Computed values

Co7Al (space group Fm-3m), -0.8% biaxial strain in the (001) plane | r2SCAN meta-GGA | volume: 11.1 Å³ per atom